Fe3GaP in Pm-3m by DFT-PBEsol -> spin polarization P close to the Fermi level -25.75 %, max. atomic spin moment m$_s$ 1.836 μ_B
ordered Ba$_{0.5}$Ca$_{0.5}$MnBi$_2$ in P4mm, +2% (100) biaxial strain by DFT (r2SCAN) (remark: not the ground state) -> spin polarization P close to the Fermi level -20.97 %, max. atomic spin moment m$_s$ 4.127 μ_B
Sr2TiRuO6 in P4/mmm, on the lattice of Ba2TiRuO6 by DFT-PBEsol (remark: doubtful) -> spin polarization P close to the Fermi level 4.46 %
VSnS$_3$Se in P3m1 by DFT (r2SCAN) -> spin polarization P close to the Fermi level 87.28 %, max. atomic spin moment m$_s$ 1.338 μ_B
Cu$_2$CdSnO$_4$ in P$\bar{3}$m1, at a pressure of 5 GPa by PBE+D3(BJ) (remark: doubtful) -> spin polarization P close to the Fermi level -58.00 %
LiMg6MnO8 in P4/mmm, -1% biaxial strain in the (100) plane by DFT-PBEsol (remark: doubtful: the average over energy may be far from the value at the Fermi level itself, and can even change the other way) -> spin polarization P close to the Fermi level 41.38 %
AgCuCoAl in F$\bar{4}$3m, at a pressure of 10 GPa by DFT-PBE (remark: doubtful) -> spin polarization P close to the Fermi level 2.81 %, max. atomic spin moment m$_s$ 0.363 μ_B
EuSnNP in P3m1 by DFT (r2SCAN) (remark: doubtful) -> spin polarization P close to the Fermi level 72.91 %